At the PBEsol level, ordered Zn0.5Cd0.5Se0.5Te0.5 (No. 156) ((11-20)-plane biaxial strain: +2%) shows an energy relative to the unstrained cell of 5.361 meV/atom and a mean in-plane stress, positive in tension of 1.598 GPa.
According to PET-OMat-S (machine-learned potential), ordered Mg0.25Zn0.75O (No. 156) ((0001)-plane biaxial strain: -0.5%) has an energy relative to the unstrained cell of 0.422 meV/atom and a mean in-plane stress, positive in tension of -1.054 GPa.
According to PET-MAD-S 1.6 (machine-learned potential), wurtzite GaN (No. 186) (+2% uniaxial deformation along [1-100]) has an energy relative to the unstrained cell of 4.056 meV/atom and a uniaxial stress, positive in tension of 5.777 GPa.
According to PET-MAD-S 1.6 (machine-learned potential), ordered Sr0.5Ca0.5TiO3 (No. 63) (-2.25% equibiaxial strain in (010), other strain components zero) has an energy relative to the unstrained cell of 15.40 meV/atom and a mean in-plane stress, positive in tension of -9.929 GPa.
At the PBE level, ordered AlP0.25As0.75 (No. 25) ((001)-plane biaxial strain: +1%) shows an energy relative to the unstrained cell of 1.552 meV/atom and a mean in-plane stress, positive in tension of 1.078 GPa.
According to Tersoff (force field), SiO2 (No. 15) ((010)-plane biaxial strain: +0.8%) has an energy relative to the unstrained cell of 0.750 meV/atom and a mean in-plane stress, positive in tension of 0.947 GPa.
According to PET-OMat-S (machine-learned potential), PbSi4C5 (No. 160) (-1% uniaxial deformation along [0001]) has an energy relative to the unstrained cell of 1.599 meV/atom and a uniaxial stress, positive in tension of -4.293 GPa.
According to PBEsol, ordered Sn0.25Si0.75 (No. 115) (applied [001]–[100] shear of +1.2%) has an energy relative to the unstrained cell of 0.530 meV/atom and a shear stress of 0.619 GPa.
According to LDA, half-Heusler TiPtGe ((111)-plane biaxial strain: +0.5%) (remark: doubtful: it includes the strain energy of another functional's geometry) has an energy relative to the unstrained cell of 3.245 meV/atom.
According to MACE-MPA-0 (machine-learned potential), CaHBO3 (P21/c) (-1% biaxial strain in the (001) plane) has an energy relative to the unstrained cell of 0.818 meV/atom and a mean in-plane stress, positive in tension of -1.216 GPa.
At the PET-OMAD-S+D3(BJ) (machine-learned potential) level, ordered GaSe0.75S0.25 (No. 156) ((0001)-plane biaxial strain: -3%) shows an energy relative to the unstrained cell of 17.18 meV/atom and a mean in-plane stress, positive in tension of -4.369 GPa.
According to PBE, ordered W0.5Mo0.5O3 (No. 99) ((001)-plane biaxial strain: +1%) has an energy relative to the unstrained cell of 3.358 meV/atom and a mean in-plane stress, positive in tension of 3.898 GPa.
At the PET-OMat-S (machine-learned potential) level, PbSiGe2 (No. 115) (+2.4% uniaxial deformation along [100]) shows an energy relative to the unstrained cell of 2.882 meV/atom and a uniaxial stress, positive in tension of 1.477 GPa.
According to PET-OMat-S (machine-learned potential), ordered Sc0.625Al0.375N (No. 6) ((001)-plane biaxial strain: -2.4%) has an energy relative to the unstrained cell of 19.73 meV/atom and a mean in-plane stress, positive in tension of -13.26 GPa.
According to PBE, a 2D sheet of ordered TiS1.5Se0.5 (+2% uniaxial strain along the shortest lattice vector, other dimensions fixed) has an energy relative to the unstrained cell of 3.227 meV/atom and a uniaxial stress, positive in tension of 1.553 N/m.
At the MACE-MPA-0 (machine-learned potential) level, MnCoPtNi (Pmmm) (-1.5% biaxial strain in the (100) plane) shows an energy relative to the unstrained cell of 5.693 meV/atom and a mean in-plane stress, positive in tension of -4.945 GPa.
At the PET-OMat-S (machine-learned potential) level, a 2D sheet of Sc2PCl2I (biaxial strain ε_∥ = +1.5%) shows an energy relative to the unstrained cell of 2.351 meV/atom and a mean in-plane stress, positive in tension of 1.050 N/m.
At the MACE-MPA-0 (machine-learned potential) level, TaGeSi (P3212) (+2% biaxial strain in the (11-20) plane) shows an energy relative to the unstrained cell of 16.51 meV/atom and a mean in-plane stress, positive in tension of 8.241 GPa.
According to PBEsol, ordered InP0.4As0.6 (No. 160) ((11-20)-plane biaxial strain: +0.75%) has an energy relative to the unstrained cell of 1.035 meV/atom and a mean in-plane stress, positive in tension of 0.838 GPa.
According to RPBE, CsGaS2-mC16 (C2/c) (+2.4% biaxial strain in the (001) plane) has an energy relative to the unstrained cell of 2.183 meV/atom and a mean in-plane stress, positive in tension of 0.345 GPa.
According to PET-OMat-S (machine-learned potential), ordered Hf0.5Zr0.5NbN2 (No. 25) ((001)-plane biaxial strain: -2%) has an energy relative to the unstrained cell of 16.49 meV/atom and a mean in-plane stress, positive in tension of -11.87 GPa.
At the PET-OMat-S (machine-learned potential) level, wurtzite CdSe (No. 186) (applied [11-20]–[1-100] shear of +1.5%) shows an energy relative to the unstrained cell of 0.310 meV/atom and a shear stress of 0.224 GPa.
According to vdW-DF-cx, chalcopyrite MgSiN2 (+1.6% uniaxial deformation along [001]) (remark: doubtful: it includes the strain energy of another functional's geometry) has an energy relative to the unstrained cell of 1.615 meV/atom.
At the PBE level, K2BaSi4 (No. 46) ((001)-plane biaxial strain: -0.75%) shows an energy relative to the unstrained cell of 0.336 meV/atom and a mean in-plane stress, positive in tension of -0.237 GPa.
At the GFN1-xTB (tight binding) level, zinc-blende AlAs (F-43m) (-2% biaxial strain in the (001) plane) shows an energy relative to the unstrained cell of 4.603 meV/atom and a mean in-plane stress, positive in tension of -1.743 GPa.
According to GFN1-xTB (tight binding), a 2D sheet of PtSSe (biaxial strain ε_∥ = +1%) has an energy relative to the unstrained cell of 1.736 meV/atom and a mean in-plane stress, positive in tension of 0.709 N/m.
According to optB88-vdW, Ba2ZrTiO6 (Fm-3m) (+0.5% uniaxial strain along [001]) (remark: doubtful: it includes the strain energy of another functional's geometry) has an energy relative to the unstrained cell of -1.226 meV/atom.
At the LDA level, Y2BiO2 (No. 139) ((001)-plane biaxial strain: -0.75%) shows an energy relative to the unstrained cell of 1.398 meV/atom and a mean in-plane stress, positive in tension of -1.605 GPa.
At the PET-MAD-S 1.6+D3(BJ) (machine-learned potential) level, vacancy-ordered double perovskite Cs2TeCl6 (+2% equibiaxial strain in (001), other strain components zero) shows an energy relative to the unstrained cell of 2.070 meV/atom and a mean in-plane stress, positive in tension of 0.507 GPa.
According to PBE, ordered KTa0.5Nb0.5O3 (No. 123) (-1.2% uniaxial deformation along [001]) has an energy relative to the unstrained cell of 2.294 meV/atom and a uniaxial stress, positive in tension of -4.766 GPa.
According to CHGNet 0.3.0+D3(BJ) (machine-learned potential), PaOBr3 (C2/m) (+2.4% shear strain between [100] and [010]) has an energy relative to the unstrained cell of 0.083 meV/atom and a shear stress of 0.038 GPa.
According to SCAN, rock-salt PbS (+2.4% uniaxial deformation along [111]) has an energy relative to the unstrained cell of 2.520 meV/atom and a uniaxial stress, positive in tension of 1.385 GPa.